Simulation summary

## interstitial H near the interface of SiO2 on Si0.5Ge0.5(001) strained to Si, 5.4 Å into the amorphous SiO2 from interface 1, bonded to 1 O at charge +1, bonded to 1 Si at charge -1
hybrid DFT (HSE06) results
remark: one site in one model; its depth differs with its charge; this method missed its lab check
thermodynamic charge transition level ε(+1/-1) referenced to the Si$_{0.5}$Ge$_{0.5}$ valence band maximum: 0.44 eV
E$_c$ − E(+1/-1), Si$_{0.5}$Ge$_{0.5}$: 0.30 eV
E(+1/-1) − E$_V$, with E$_V$ of amorphous SiO$_2$: 4.75 eV
depth of the (+1/-1) defect level below the conduction band edge of amorphous SiO$_2$: 2.72 eV

## Si vacancy with added H near the interface of pseudomorphic Si0.5Ge0.5 on Si(001), 3.4 Å into the Si from interface 1
hybrid DFT (HSE06) results
remark: one site in one model; one charge is only metastable; this method missed its lab check
thermodynamic charge transition level ε(+1/0) referenced to the Si$_{0.5}$Ge$_{0.5}$ valence band maximum: -0.26 eV
thermodynamic charge transition level ε(-1/-2) referenced to the Si$_{0.5}$Ge$_{0.5}$ valence band maximum: 0.74 eV